Simulation summary

The (10-13) surface of BaAuSi (P63/mmc) was studied in DFT (PBE), where its γ_surf equals 0.7 J m-2.